Simulation summary

ordered Ta0.5Nb0.5Co2 (P-6m2, hexagonal), +2.4% biaxial strain parallel to (0001) by PBEsol (remark: doubtful) => magnetic moment 0.41 Bohr magnetons per atom
YScTa2O8 (P2, monoclinic) by r2SCAN => unit-cell edge length a 4.973 Å, b 5.685 Å, c lattice constant 5.201 Å, ρ_calc 7.054 g/cm^3, mean nearest-neighbour (NN) spacing 1.968 Å, cell angle beta (conventional cell) 93.24 degrees